Calculated properties

Task: estimate the DFT (r2SCAN) result for Sr2BiSnO6 (space group P21/c).
Answer: VLT (10 nm film) 80 %, hyperbolic spectral bandwidth Δ(ħω) 0.11 eV and mean interband ε″ (800–2500 nm) 0.01

Task: estimate the DFT (r2SCAN) result for Rb2YbNb2O7 (space group I4/mmm).
Answer: VLT (10 nm film) 93 %, hyperbolic spectral bandwidth Δ(ħω) 0.44 eV and mean interband ε″ (800–2500 nm) 0.84

Task: estimate the DFT (r2SCAN) result for Ca5PtAu2 (space group Pbam).
Answer: VLT (10 nm film) 43 %, hyperbolic spectral bandwidth Δ(ħω) 0.00 eV and mean interband ε″ (800–2500 nm) 34

Q: What does DFT (r2SCAN) give for Fr2K(CO3)2 (space group C2/m)?
A: The VLT (10 nm film) is 98 %, the hyperbolic spectral bandwidth Δ(ħω) is 0.00 eV and the mean interband ε″ (800–2500 nm) is 0.49.